Simulation summary

the gas-phase dissociative ionization e⁻ + Si(O)MeCl → Si(O)Me⁺ + Cl + 2 e⁻ | B2GP-PLYP-D3(BJ)//ωB97X-D3(BJ) (remark: not checked against measurements) | 0 K thermochemical limit for the reaction 12.61 eV
gas-phase NH$_2$⁺ formation via e⁻ + SiCl$_2$(NH$_2$) → SiCl$_2$ + NH$_2$⁺ + 2e⁻ | PBE0-D3(BJ)//ωB97X-D3(BJ) (remark: not checked against measurements) | 0 K thermochemical limit for the reaction 13.93 eV
dissociative electron capture by gaseous WI$_3$ to give WI$_2$⁻ and atomic iodine | ωB97M-V//ωB97X-D3(BJ) (remark: not checked against measurements) | 0 K thermochemical limit for the reaction 0.59 eV
dissociative electron capture by gaseous RuOBr$_4$ to give RuBr$_4$ + O⁻ | ωB97M-V//ωB97X-D3(BJ) (remark: not checked against measurements; unsure, as CCSD(T) disagrees) | 0 K thermochemical limit for the reaction 1.54 eV
dissociative electron ionisation of an isolated GeF$_2$ molecule into GeF⁺, atomic fluorine and 2 outgoing electrons | B2GP-PLYP-D3(BJ)//ωB97X-D3(BJ) (remark: not checked against measurements) | 0 K thermochemical limit for the reaction 13.10 eV
the gas-phase dissociative electron attachment e⁻ + GaCl2(OSiH3) → GaCl(OSiH3) + Cl⁻ | ωB97M-V//ωB97X-D3(BJ) (remark: not checked against measurements) | 0 K thermochemical limit for the reaction 0.58 eV
gas-phase CF$_3$⁺ formation via e⁻ + P(CF$_3$)$_2$ → P(CF$_3$) + CF$_3$⁺ + 2e⁻ | r2SCAN-D4//ωB97X-D3(BJ) (remark: not checked against measurements) | 0 K thermochemical limit for the reaction 11.76 eV
the gas-phase dissociative electron attachment e⁻ + MgCl(NEt2) → Mg(NEt2) + Cl⁻ | ωB97M-V//ωB97X-D3(BJ) (remark: not checked against measurements) | 0 K thermochemical limit for the reaction 1.43 eV
gas-phase dissociative electron attachment e⁻ + CoMe(CO) → Co(CO)⁻ + CH3 | CCSD(T)//ωB97X-D3(BJ) (remark: not checked against measurements) | 0 K thermochemical limit for the reaction 1.84 eV
electron-induced heterolytic cleavage CFClBr → CFCl⁺ + Br⁻ in the gas phase | ωB97M-V//ωB97X-D3(BJ) (remark: not checked against measurements) | 0 K thermochemical limit for the reaction 8.62 eV
gas-phase ion-pair formation e⁻ + SiBr(NMe2) → SiBr⁺ + NMe2⁻ + e⁻ | CCSD(T)//ωB97X-D3(BJ) (remark: not checked against measurements) | 0 K thermochemical limit for the reaction 10.80 eV
the gas-phase ion-pair formation e⁻ + Sc(NH2)3 → Sc(NH2)2⁺ + NH2⁻ + e⁻ | CCSD(T)//ωB97X-D3(BJ) (remark: not checked against measurements) | 0 K thermochemical limit for the reaction 9.57 eV